Crystal	Symmetry	Functional	Nearest-neighbour P–O distance [angstrom]	Nearest-neighbour Al–O distance [angstrom]	Nearest-neighbour Ta–O distance [angstrom]	Nearest-neighbour Na–O distance [angstrom]
rhombohedral NaAlTa(PO4)3	R3c, rhombohedral	r²SCAN	1.50	1.88	1.94	2.35